First-principles data

orthorhombic TiZrO4(100) slab (Pmn2_1, #31), 7.8 Å thick layer
functional: DFT (PBE)
remark: doubtful: it includes the strain energy of another functional's geometry
surface energy per unit area: 0.41 J/m²

trigonal Ag2Li(0001) slab (P-3m1, #164), 13.7 Å thick layer
functional: DFT (PBEsol)
surface energy per unit area: 0.96 J/m²

HfTiS4 (Pc), (010) surface, 6.0 Å film
functional: DFT (PBE)
surface energy per unit area: 0.29 J/m²

trigonal ZnCd3Se4(11-20) slab (P3m1, #156), 4.2 Å thick layer
functional: PET-MAD-S 1.6 (machine-learned potential)
surface energy per unit area: 0.28 J/m²

fluorite-type CoSi2(110) slab, 7.5 Å thick layer
functional: PET-OMAD-S (machine-learned potential)
surface energy per unit area: 1.94 J/m²

wurtzite MgSe(10-10) slab, 7.3 Å thick layer
functional: DFT (PBEsol)
surface energy per unit area: 0.45 J/m²

hexagonal CrTaC2(11-20) slab (P-6m2, #187), 7.2 Å thick layer
functional: DFT (PBE)
remark: doubtful
surface energy per unit area: 1.43 J/m²

monoclinic Sc4YN5(100) slab (C2/m, #12), 18.6 Å thick layer
functional: DFT (PBEsol)
surface energy per unit area: 3.07 J/m²

γ-AlTi(110) slab, 16.0 Å thick layer
functional: WC
remark: doubtful: it includes the strain energy of another functional's geometry
surface energy per unit area: 1.80 J/m²

rhombohedral Ti3O2(10-11) slab (R-3c, #167), 6.3 Å thick layer
functional: MACE-MPA-0 (machine-learned potential)
surface energy per unit area: 1.73 J/m²

monoclinic Ga2O3(100) slab, 6.0 Å thick layer
functional: DFT (r2SCAN)
surface energy per unit area: 0.64 J/m²

orthorhombic PdPtGeSi(010) slab (Pmc2_1, #26), 12.3 Å thick layer
functional: DFT (PBE)
surface energy per unit area: 1.62 J/m²

Na2BiSbO4 (C2), (100) surface, 8.8 Å film
functional: PBE+D3
remark: doubtful: it includes the strain energy of another functional's geometry
surface energy per unit area: 0.66 J/m²

HfZr3N4 (Imm2), (100) surface, 4.7 Å film
functional: DFT (PBEsol)
surface energy per unit area: 2.78 J/m²

cubic TiRu(110) slab (Pm-3m, #221), 6.4 Å thick layer
functional: DFT (PBEsol)
remark: doubtful: it includes the strain energy of another functional's geometry
surface energy per unit area: 2.85 J/m²

orthorhombic Nb2AsP(010) slab (Imm2, #44), 3.4 Å thick layer
functional: WC
remark: doubtful: it includes the strain energy of another functional's geometry
surface energy per unit area: 2.07 J/m²

tetragonal GaIn2P3(100) slab (I-4m2, #119), 8.1 Å thick layer
functional: DFT (PBEsol)
surface energy per unit area: 0.71 J/m²

rock-salt VC(001) slab, 8.2 Å thick layer
functional: DFT (LDA)
remark: doubtful: it includes the strain energy of another functional's geometry
surface energy per unit area: 1.71 J/m²
lab value: VC (Fm-3m): mean surface energy = 1.35 J/m²

orthorhombic Cr2WSi6(001) slab (C222, #21), 12.8 Å thick layer
functional: DFT (LDA)
remark: doubtful: it includes the strain energy of another functional's geometry
surface energy per unit area: 2.22 J/m²

trigonal RhPt2(0001) slab (P-3m1, #164), 6.8 Å thick layer
functional: DFT (PBE)
surface energy per unit area: 1.40 J/m²

rhombohedral InGaAsBi(11-20) slab (R3m, #160), 8.8 Å thick layer
functional: r²SCAN+D4
remark: doubtful: it includes the strain energy of another functional's geometry
surface energy per unit area: 0.54 J/m²

Ti2BC (P21/m), (100) surface, 13.1 Å film
functional: PET-OMat-S (machine-learned potential)
surface energy per unit area: 1.60 J/m²

monoclinic WNbSi4(100) slab (C2/m, #12), 4.0 Å thick layer
functional: DFT (r2SCAN)
remark: doubtful: it includes the strain energy of another functional's geometry
surface energy per unit area: 2.21 J/m²

trigonal MoVN2(10-10) slab (P-3m1, #164), 9.7 Å thick layer
functional: DFT (PBE)
surface energy per unit area: 2.00 J/m²

α-Ti3Au(111) slab, 7.0 Å thick layer
functional: DFT (PBEsol)
surface energy per unit area: 2.03 J/m²

monoclinic Cs2Rb2Se3S3(010) slab (Cm, #8), 15.9 Å thick layer
functional: PET-MAD-S 1.6 (machine-learned potential)
surface energy per unit area: 0.24 J/m²

cubic CdAg2Li(110) slab (Fm-3m, #225), 4.6 Å thick layer
functional: DFT (PBEsol)
surface energy per unit area: 0.82 J/m²

monoclinic Co2GeS2Se(001) slab (P2_1, #4), 5.5 Å thick layer
functional: MACE-MPA-0 (machine-learned potential)
surface energy per unit area: 0.64 J/m²

Sn3SeTe2 (P-3m1), (11-20) surface, 4.5 Å film
functional: PET-OMAD-S (machine-learned potential)
surface energy per unit area: 0.25 J/m²

hexagonal NbNaO2(11-20) slab (P6_3/mmc, #194), 7.4 Å thick layer
functional: SevenNet-0 (machine-learned potential)
surface energy per unit area: 1.46 J/m²

rhombohedral Al2Ga3P5(11-20) slab (R3m, #160), 3.9 Å thick layer
functional: optB88-vdW
remark: doubtful: it includes the strain energy of another functional's geometry
surface energy per unit area: 0.83 J/m²

orthorhombic TiSiO4(100) slab (Pmn2_1, #31), 7.0 Å thick layer
functional: DFT (PBEsol)
surface energy per unit area: 1.88 J/m²